Simulation summary

diamond-cubic Ge, As-vacancy complex (VGe–AsGe), at the measured lattice, charge -2, spin 1/2, about Cs symmetry, nucleus: Ge with 4 Ge at 2.45 to 2.46 Å, 4.31 Å from the atom with the most spin, mean of 2 alike
functional: DD-PBE0 on HSE06 geometries
remark: probably depends on the cell's size; sensitive to the k-mesh; the isotropic part lacks core polarization
isotropic ⁷³Ge hyperfine coupling a: -3.87 MHz
axial ⁷³Ge hyperfine coupling b (A∥ = a + 2b): -0.99 MHz